Computed values

| compound | symmetry | theory | remark | energy relative to the composition-weighted average of La2AsBi and La2AsSb in their P4/mmm forms [meV per atom] |
|---|---|---|---|---|
| La6As3BiSb2 | C2/m, monoclinic | BEEF-vdW | doubtful: it includes the strain energy of another functional's geometry | -0.032 |